rSCAN predicts that Fr3KBr4 (space group Cmmm) (-3% uniaxial strain along [010]) (remark: doubtful) has a m_h* (harmonic average over directions) of 1.216 m₀.